| Crystal | Symmetry | System | lab value | Functional | Result |
|---|---|---|---|---|---|
| Co4Rh2O9(01-12) | P-3c1 | no spin | - | r2SCAN | surface energy 1.71 J/m² |
| InN(11-20) | R3m | - | - | r2SCAN | surface energy 1.53 J/m² |
| BaScGe2 | Cmcm | - | - | PBEsol | formation energy -0.61 eV per atom |
| Mg3H4O(01-18) | R-3m | - | - | r2SCAN+rVV10 | surface energy 0.71 J/m² |
| Ga4Al2O9 | P-3c1 | - | - | r2SCAN | lattice thermal conductivity in its best direction at 300 K by the Boltzmann equation in r2SCAN 14.45 W/(m K) |
| B7O3N5(11-20) | R3m | - | - | r2SCAN | surface energy 2.05 J/m² |
| V3Zn2N | P4_132 | - | - | r2SCAN | spin polarisation of the current, negative for the minority spin 0.00 %; lowest plasma frequency of any direction 1.44 eV; highest plasma frequency of any direction 1.44 eV; resistivity times mean free path 45.2 10⁻¹⁶ Ω m²; resistivity times mean free path, along the best axis 45.2 10⁻¹⁶ Ω m²; resistivity times mean free path, along the worst axis 45.2 10⁻¹⁶ Ω m² |
| Ru2TiGe | P4/mmm | - | - | r2SCAN+rVV10 | density 9.67 g/cm³; energy above competing phases 172 meV/atom; cohesive energy 6.20 eV/atom; states at Fermi level 0.24 per eV per atom |
| ZnBeSi2N4 | I-4 | - | - | r2SCAN | net magnetic moment 0.00 μB per atom |
| wurtzite SiC | - | - | band gap 3.2 eV (2H) | DD-RSH-CAM | calculated band gap 3.43 eV |
| ErWB4(010) | Pbam | - | - | r2SCAN | surface energy 2.86 J/m² |
| V2Mo3O14 | C2 | - | - | r2SCAN+rVV10 | volume 14.0 Å³ per atom |